DFT results

Q: What does r2SCAN meta-GGA give for Ca2LaSbO6 (P21/c)?
A: The average volume per atom is 14.0 Å³/atom.

Q: What does r2SCAN+rVV10 give for Si3H(NH2)NCl7 (P1)?
A: The average volume per atom is 21.7 Å³/atom.